DFT results

| Formula | Symmetry | System | Method | Remark | Net spin moment of the cell [μB] | Largest spin moment on one atom [μB] |
|---|---|---|---|---|---|---|
| B3 BeS | - | bromine-on-sulfur substitution (Br_{S}), 3.7% Br | SOGGA | doubtful | 0.237 | 0.004 |
| MgZnAl4O8 | R3m | neutral missing aluminum atom (V_{Al}) (4-fold site), 56-atom cell | MS0 | - | 3 | 0.286 |